Calculated properties

Calculations on the Ga_In–C_O pair in bixbyite indium(III) oxide in Ia-3 (charge +4, C1 symmetry, local vibrational mode: the 3rd highest of 3 found about its light atoms, mainly a stretch of Ga-C) with r2SCAN (remark: its lab check passed, but had no case like this; the defect has a further local mode, which wasn't calculated) yield a harmonic isotopic shift Δν relative to ¹²C on ¹³C labeling of the defect's C atom of -9.6 cm^-1.

Calculations on an In atom (bonded to 5 O; 3.49 Å from the defect) at an O vacancy holding one H (charge -1; as H on metal; the missing O was bonded to 2 In and 2 Zn; nearest metals Zn at 1.9 Å, In at 2.1 Å, Zn at 2.4 Å, In at 2.5 Å and Zn at 2.9 Å) in amorphous In-Zn-O with In:Zn = 1:2 with HSE06 on r2SCAN geometries (remark: such values missed their lab check, which had only other elements; a learned potential made the glass; it may ionize in a larger cell; metals trap two of the electrons, and in HSE06 such forms are almost never as stable as charge +1; includes a lasting rearrangement of the glass) yield a ¹¹⁵In nuclear quadrupole coupling constant (C_Q) of -246 MHz.

Calculations on the equilibrium [Cr(C2H8NO)(OH)(H2O)4]³⁺ ⇌ [Cr(C2H6NO)(H2O)4]²⁺ + H2O + H⁺ in aqueous solution (ligand, in any protonation state: ethanolamine) with ωB97M-V/SMD//B3LYP-D4 with no outer waters and a literature proton hydration energy (remark: this method missed its lab check; the method's mean absolute error on like measurements is 4.1 log units) yield a dissociation constant (pKa, 25 °C) of -4.6 and a standard-state reaction Gibbs free energy (25 °C) of -26.1 kJ mol⁻¹.

With HSE06, we obtain for a V_O–2H complex near the a-Al2O3/β-Ga2O3(-201) interface (3.3 Å into the β-Ga2O3 from interface 1) (remark: one site in one model; a metastable level; the passivant doesn't stay bonded at the defect; this method missed its lab check) a Fermi-level position of the +4/+3 charge-state crossover above the β-Ga2O3 VBM of 3.88 eV.

With r2SCAN+rVV10, we obtain for the band of the antisymmetric C-H stretch of CH3 bonded to Si (6 modes per cell) at the reacting site before the step O-SiMe3* + InMe3 → O-InMe2* + SiMe4 (earlier: SiMe3(NMe2) binds at O-H and loses NMe2 as HNMe2) on α-cristobalite SiO2(101) with 4.9 single silanols per nm² (1.6 nm² cell) (remark: such values missed their lab check in r2SCAN+rVV10) a harmonic vibrational frequency (intensity-weighted average) of 3094 cm^-1, a Morse-estimated fundamental ν01 of 2968 cm^-1 and an ω_harm (D in place of H) of 2288 cm^-1.

Calculations on vacancy-assisted Ru migration in trigonal Al3 Ni2 in P-3m1 (on Ni's site, paired with a vacancy of Ni, rich limits set by the pure elements or spontaneous vacancies, ignoring other compounds) with PBEsol on r2SCAN geometries (remark: the same calculation in r2SCAN missed its lab check; the whole cell distorts, so it may depend on the cell's size; diffusion in real samples may be far faster) yield a diffusion activation energy at the equilibrium vacancy concentration under Ni-rich conditions of 4.57 eV and a diffusion activation energy at the equilibrium vacancy concentration under Al-rich conditions of 3.01 eV.

With LC-ωPBE-D3(BJ)/SMD//B3LYP-D4, we obtain for the aqueous reaction of HF2⁻ and NH4⁺ with SiF3-NHSiH3 (a model cluster for Si3N4) that breaks the Si–N bond (3 further explicit waters, etchant at 1 mol/L, its parts already together, an alternative to the lowest path found, associative path) (remark: this method missed its lab check; rough, as a constrained structure stands in for a saddle; the vibrations don't confirm a saddle; ωB97M-V's Si-N barriers are far below those from measured etch rates) a maximum Gibbs energy rise from the reactants or any minimum to a later transition state at 25 °C of 38.0 kJ mol⁻¹.

With r2SCAN+rVV10, we obtain for H diffusion in bulk Rh (remark: the same calculation in r2SCAN missed its lab check) a diffusion activation energy Q, including any defect formation of 0.41 eV.

With HSE06 on r2SCAN geometries, we obtain for a Zn atom (bonded to 5 O; 3.95 Å from the defect) at an O vacancy holding one H (charge -1; as H on metal; the missing O was bonded to 2 Ga and 1 Zn; nearest metals Ga at 1.6 Å, Zn at 2.0 Å, Ga at 2.9 Å, Zn at 3.0 Å and Zn at 3.3 Å) in amorphous Ga-Zn-O with Ga:Zn = 1:5 (remark: such values missed their lab check; a learned potential made the glass; metals trap two of the electrons, and in HSE06 such forms are almost never as stable as charge +1) a ⁶⁷Zn C_Q of 10.7 MHz.

With HSE06 on r2SCAN geometries, we obtain for an O atom (of a hydroxyl; neighbours Ga at 2.15 Å (which has 5 O), In at 2.16 Å (5 O), In at 2.35 Å (6 O); H at 0.979 Å; 0.98 Å from the defect) at interstitial H (charge +1; as a hydroxyl; nearest metals Ga at 2.5 Å, In at 2.6 Å, In at 2.9 Å, Ga at 3.1 Å and Ga at 3.2 Å) in amorphous In-Ga-O with In:Ga = 1:1 (remark: such values missed their lab check; a learned potential made the glass) a ¹⁷O quadrupolar coupling constant C_Q of -5.93 MHz and a quadrupole asymmetry parameter η of 0.82.

Calculations on a C atom (bonded to O and Mo, and to Pd of the surface; one of 2 alike) of intact adsorbed Mo(CO)6 on clean Pd(111) surface (coverage 0.95 per nm²) with PBEsol ΔSCF on r2SCAN+rVV10 geometries (remark: not checked against measurements; at best metastable, as a reacted form is lower) yield a C 1s core-level shift (work function of the adsorbate-free surface added) with respect to C bound to O and Mo in gaseous molybdenum hexacarbonyl of -2.19 eV.

With LAK on r2SCAN geometries, we obtain for an In atom (neighbours O at 2.13, 2.14, 2.15, 2.16 and 2.25 Å; nearest metal In at 3.18 Å; 4.89 Å from the defect) at an O vacancy with one H 2.7 Å away (charge 0; as H on metal; the missing O was bonded to 1 In, 1 Ga and 1 Zn; the metals nearest to the vacant site are In at 2.0 Å, Zn at 2.1 Å, Zn at 2.3 Å, Zn at 3.1 Å and In at 3.2 Å) in amorphous InGaZnO4 (remark: a learned potential made the glass; the structure isn't a minimum in HSE06; it may ionize in a larger cell; this form is never the stable one in HSE06) a s contribution to the local spin moment in the PAW sphere of 0.009 electrons, an α minus β p-electron population in the atom's PAW sphere of 0.003 electrons and a local d spin magnetization in the PAW sphere of 0.000 electrons.

Calculations on Gd-substituted polar orthorhombic Hf0.75Zr0.25O2 with Gd on 6.25% of cation sites and 1.56% of the O sites vacant to compensate it (stress-free, one quasi-random Hf23Zr7Gd2O63 cell, uniform polarization reversal through the tetragonal structure) with r2SCAN (remark: the same calculation in r2SCAN+rVV10 missed its lab check; the tetragonal structure is distorted; real films switch at far lower fields) yield an intrinsic coercive field for forward switching, from the steepest slope of the energy path of 13.5 MV/cm and an ideal coercive field from the steepest point of the switching energy profile, backward of 9.7 MV/cm.

With DD-PBE0 on r2SCAN geometries, we obtain for Mo_i in amorphous Y2Si2O7 (charge 0, mean over cells' lowest sites) (remark: not checked against measurements; a learned potential made the glass) an E_sol (ref. free Mo atom) of -1.19 eV.

With LAK on r2SCAN geometries, we obtain for an O atom (bonded to 3 Ga; 3.52 Å from the defect) at an O vacancy (charge 0; the missing O was bonded to 1 In and 2 Ga; nearest metals In at 1.8 Å, Ga at 1.8 Å, Ga at 3.0 Å, Ga at 3.1 Å and Ga at 3.5 Å) in amorphous In-Ga-O with In:Ga = 1:5 (remark: such values missed their lab check; a learned potential made the glass) a ¹⁷O quadrupolar coupling constant C_Q of 5.60 MHz.

Calculations on a near-interface V_Si at SiO2/relaxed Si0.75Ge0.25(001) (3.8 Å into the Si0.75Ge0.25 from interface 1, at a site bonded to 1 Ge + 3 Si) with HISS (remark: one site in one model; shallow levels aren't counted; includes a wider rearrangement of the stack; the defect moves or rebonds away from this site) yield a stable charge from the valence band maximum to the conduction band minimum of Si0.75Ge0.25 of 0.00 e.

With RPBE//r2SCAN+rVV10, we obtain for the etch step *GaF + HF(g) → *GaF-F + H (on 1 O), where F is shared with Ga (HF splitting its H-F bond; once the site has reacted with 1 HF) on bare β-Ga2O3(010) (1.37 nm² cell) (remark: not checked against measurements; a barrierless path may exist; a higher saddle may lie on the way; a lower path may exist; a surface atom is also pulled from its site; the molecule first splits at other atoms; the saddle covers only a later part of the step; the saddle covers only part of the step; the surface is metastable, as it has a lower form) a backward barrier of 0.25 eV.

With BEEF-vdW on rev-vdW-DF2 geometries, we obtain for an ordered monolayer of the carboxylic acid C7HF5O2 (R-COOH → RCOO* + H*, R = pentafluorophenyl, H* on a surface anion) on HfO2(001) (monoclinic, clean surface) (2.53 molecules per nm², 2 per cell) (remark: this kind of calculation missed its lab check; such changes were mostly too negative; the surface may rebuild to a lower form; includes a rearrangement of the surface) a coating-induced vacuum level shift without band bending of -0.79 eV.

With r2SCAN+rVV10, we obtain for the reaction Na-O + NH3 → Na-NH2 + H-O of one molecule with one Na-O bond in glassy Na2Si2O5 (at one 2.33 Å bond picked as typical, with the attacked Na bonded to 5 O, and the leaving O to 1 Si and 3 Na at angles of 94°, 101° and 113° to the bond) (remark: this method missed its lab check on reaction energies; a learned potential made the glass; other bonds change too; the search is unsure in glasses with a metal; the attacked bond doesn't fully break) a ΔrE relative to the infinitely separated molecule and glass, negative if exoergic of 1.63 eV.

Calculations on an O atom (bonded to 2 Ga and 1 Zn; 2.77 Å from the defect) at an O vacancy (charge 0; the missing O was bonded to 1 Ga and 3 Zn; nearest metals Zn at 1.4 Å, Ga at 1.7 Å, Zn at 2.5 Å, Zn at 2.7 Å and Zn at 2.8 Å) in amorphous Ga-Zn-O with Ga:Zn = 1:2 with LAK on r2SCAN geometries (remark: such values missed their lab check; a learned potential made the glass) yield a ¹⁷O quadrupolar coupling constant C_Q of 3.73 MHz.

With DD-RSH-CAM, we obtain for Zn_Ge in α-quartz germania in P3_121 (remark: this charge state isn't settled) a dNN(Zn–O) at q = 0 of 1.81 angstrom and a Δr(Zn) from the lattice site, q = 0 of 0.50 angstrom.

Calculations on the Te_Si–Au_Si pair in silicon (Si) (charge 0, spin 1/2, about Cs symmetry, nucleus: Si with 4 Si at 2.32 to 2.36 Å, 3.84 Å from the atom with the most spin, mean of 2 alike) with HSE06 yield an atomic spin population (Voronoi partitioning) of 0.018 electrons, an atomic s spin population ρs (PAW sphere) of 0.002 electrons and a net p-electron spin within the atom's projector augmented-wave sphere of 0.008 electrons.

With r2SCAN+rVV10, we obtain for the reaction TaCl5 → TaCl4* + Cl* (dissociative adsorption) on bare Cu(111) (0.88 nm² cell) a QTAIM (Bader) charge of the reacting Ta atom at the transition state of 2.12 e and a QTAIM (Bader) charge of the reacting Cl atom at the transition state of -0.58 e.

With rev-vdW-DF2, we obtain for 5-layer WSe2 with stacking sequence (AbA)(BcB)(CbC)(AcA)(CbC) (sites lettered from the bottom, anions in capitals) (remark: not checked against measurements; sensitive to the choice of valence shells) an interlayer binding energy per interface of 22.63 meV/Å^2.

Calculations on the reaction Si-O + H2S → Si-SH + H-O of one molecule with one Si-O bond in glassy La2Si2O7 (at one 1.61 Å bond picked for a low transition state, with the attacked Si bonded to 4 O, and the leaving O to 1 Si and 2 La at angles of 99° and 109° to the bond) with rev-vdW-DF2 on r2SCAN+rVV10 geometries (remark: not checked against measurements; a learned potential made the glass; other bonds change too; the search is unsure in glasses with a metal) yield an encounter complex energy relative to the infinitely separated molecule and glass of 1.17 eV.

Calculations on gaseous CrCp(CO)(NO) (name: carbonyl(cyclopentadienyl)(nitrosyl)chromium) with G0W0@ωB97X-D3(BJ)//ωB97X-D3(BJ) (remark: not checked against measurements; spin-contaminated) yield an ionisation energy of occupied level 7, counted from the highest, degenerate levels grouped of 9.4 eV, an ionisation energy of occupied level 8, counted from the highest, degenerate levels grouped of 10.0 eV, an ionisation energy of occupied level 9, counted from the highest, degenerate levels grouped of 13.5 eV, an ionisation energy of occupied level 10, counted from the highest, degenerate levels grouped of 13.8 eV, an ionisation energy of occupied level 11, counted from the highest, degenerate levels grouped of 14.0 eV and an ionisation energy of occupied level 12, counted from the highest, degenerate levels grouped of 14.2 eV.

Calculations on an O vacancy near the interface of Al2O3/SiO2 on Si(001) (1.4 Å into the amorphous SiO2 from interface 4, the lower (001) face of Si against SiO2, at a site bonded to 2 Si) with HISS (remark: one site in one model; the same calculation in HSE06 missed its lab check) yield an effective correlation energy U_eff at charge state 0 of 1.94 eV.

Calculations on near-interface C_O with added H in a-SiO2/a-InGaZnO4 (model 2) (1.7 Å into the amorphous SiO2 from interface 1) with HSE06 (remark: one site in one model; the passivant doesn't stay bonded at the defect) yield a net spin polarization N↑ − N↓ in charge state +5 of 0.00 μB.

Calculations on Na on Mg's site next to a vacancy of Mg in MgO in Fm-3m (charge -1, spin 1, about C2v symmetry, nucleus: O with 5 Mg at 2.02 to 2.07 Å, 3.08 Å from the atom with the most spin, mean of 2 alike) with r2SCAN on HSE06 geometries yield a CQ(¹⁷O) of 0.96 MHz and an atomic spin population (Voronoi partitioning) of 0.102 electrons.

Calculations on an O atom (bonded to 2 In and 2 Zn; 3.57 Å from the defect) at interstitial H (charge -1; as H on metal; nearest metals Zn at 1.6 Å, Zn at 2.4 Å, In at 2.7 Å, In at 3.3 Å and In at 3.4 Å) in amorphous In-Zn-O with In:Zn = 2:1 with HSE06 on r2SCAN geometries (remark: such values missed their lab check; a learned potential made the glass; usually not the lowest form at this charge) yield a ¹⁷O quadrupolar coupling constant C_Q of -1.64 MHz.

Calculations on gaseous Pd(NH2)(hfac) (name: amido(hexafluoroacetylacetonato)palladium) with ωB97M-V without VV10//ωB97X-D3(BJ) yield a magnitude of the dipole moment of 1.27 D.

Calculations on the band of the antisymmetric Ga-C stretch of CH3 bonded to Ga (one mode per cell) at the reacting site after the step GaMe3 → GaMe2* + Me* on clean Ir(111) surface (1.0 nm² cell) with rev-vdW-DF2 (remark: not checked against measurements; the product may have lower forms) yield a surface-normal component of the infrared intensity per cell of 0.1 km/mol.